Calculated properties

| Compound | System | Method | Remark | Result |
|---|---|---|---|---|
| amorphous-phase Ga$_{2}$O$_{3}$ | O atom (bonded to 4 Ga; to 3 Ga without the defect; 3.75 Å from the defect) at an O vacancy (charge +2; the missing O was bonded to 3 Ga; nearest metals Ga at 2.2 Å, Ga at 2.5 Å, Ga at 2.5 Å, Ga at 3.0 Å and Ga at 3.6 Å) | LAK on r2SCAN geometries | such values missed their lab check; a learned potential made the glass | ¹⁷O quadrupolar coupling constant C_Q 3.07 MHz |
| gas-phase conversion of SiF(OCH$_{3}$)$_{3}$ to Si(OCH$_{3}$)$_{4}$ via protonolysis by CH$_{3}$OH with release of HF | - | ωB97X-D3(BJ) | - | reaction entropy ΔS$_{r}$ (298 K, 1 bar) -25.9 J/(mol K); vibrational zero-point term in Δ$_{r}$H -5.6 kJ mol⁻¹ |